Calculated properties

a (110)-oriented Ba₂S₃ surface (I4₁md) (thickness t = 4.3 Å) was studied in GGA-PBE (remark: doubtful), where its theoretical band gap equals 1.79 eV. a (0001)-oriented Ag₂In₃ surface (P-3m1) (thickness t = 5.8 Å) was studied in DFT-LDA (remark: doubtful), where its average DOS within approximately ±0.2 eV of the Fermi level equals 0.277 states/eV per atom.